Calculated properties

crystal & space group & case & method & result \\
\hline
TlGeSbBr$_{6}$ & P312 & neutral copper in an interstitial position (Cu$_{i}$), 27-atom cell, from the pure elements & r²SCAN+D3(BJ) & E$_{form}$ 2.40 eV \\
NiPt$_{4}$Fe$_{4}$ & I4/mmm & - & EAM (force field) & V/N 12.5 A^3/atom \\